At the r²SCAN level, LiMnBi (P4/nmm, #129) (remark: not the ground state) shows a volume per atom of 25.1 Å³/atom. According to r2SCAN+SOC, Lu$_{3}$Rh$_{2}$Pt (P4/mmm, #123) has a volume per atom of 18.9 Å³/atom. At the PBEsol+SOC level, TiCo (Pm-3m, #221) (under uniaxial strain of -2.4% in the [111] direction) shows an average DOS within approximately ±0.2 eV of the Fermi level of 1.182 states/eV per atom and a largest magnitude of the atomic orbital moment μ$_{L}$ of 0.025 μB. At the SCAN+rVV10 level, BaCrF$_{6}$ (Fm-3m, #225) (fixed SrCrF$_{6}$ cell) shows a net spin moment of 0.25 μB/atom. According to HSE06, SrTa$_{7}$O$_{9}$ (P4/mmm, #123) has an average DOS within approximately ±0.4 eV of the Fermi level of 0.140 states/eV per atom, a Voigt–Reuss–Hill shear modulus of 144.5 GPa, a Young's modulus (Voigt–Reuss–Hill average) of 361.1 GPa, an elastic constant C$_{11}$ of 554.2 GPa, an elastic constant C$_{12}$ of 109.6 GPa and an elastic constant C$_{13}$ of 110.0 GPa. According to MS-PBEl, BiTiO3 (P63/mmc) (on the lattice of GdTiO3) has an average DOS within approximately ±0.2 eV of the Fermi level of 0.326 states/eV per atom. At the HSE06 level, YCuF$_{6}$ (R-3m, #166) shows a calculated E$_{g}$ of 3.09 eV. At the WC level, δ′-dititanium nitride (I4$_{1}$/amd, #141) (under uniaxial strain of +1.2% in the [001] direction) shows an average DOS within approximately ±0.2 eV of the Fermi level of 0.415 states/eV per atom, a strain energy per atom of 1.524 meV/atom and an axial stress under uniaxial loading (tensile positive) of 3.358 GPa.